Task: estimate the rev-vdW-DF2 result for a single Co adatom on bare β-Mo2N(001) (remark: the same calculation in r2SCAN+rVV10 missed its lab check on barriers).
Answer: ΔE_hop, easy direction 0.930 eV

Q: What does RPBE give for a single Co adatom on one layer of pseudomorphic Zn on Cu(111) (remark: not checked against measurements; the added element's arrangement is assumed)?
A: The ΔE_hop, easy direction is 0.037 eV.

Task: estimate the GGA-PBEsol result for a single Au adatom on Ta(110) (remark: the same calculation in r2SCAN+rVV10 missed its lab check on barriers).
Answer: ΔE_hop, easy direction 0.418 eV

Task: estimate the r2SCAN+rVV10 result for a Cu adatom on Rh(100) (remark: this method missed its lab check on barriers; the program warned about an electronic state).
Answer: ΔE_hop, easy direction 0.656 eV